DFT results

| Formula | Case | Method | Remark | Result |
|---|---|---|---|---|
| SiF* → F* + Si* on Si-terminated tetragonal WSi<sub>2</sub>(112) | - | r2SCAN+rVV10//rev-vdW-DF2 | not checked against measurements; the surface itself rearranges | reaction energy at infinite separation of the adsorbed species -0.60 eV |
| wurtzite GaN with Sc on 50% of the cation sites, with the dopants confined to every second basal plane | stress-free, Ga24Sc24N48 cell, uniform polarization reversal through the layered hexagonal structure | GGA-PBEsol | the same calculation in r2SCAN+rVV10 missed its lab check; real films switch at far lower fields | intrinsic E<sub>c</sub> from the steepest slope of the path (forward) 12.8 MV/cm; intrinsic coercive field for backward switching, from the steepest slope of the energy path 12.9 MV/cm |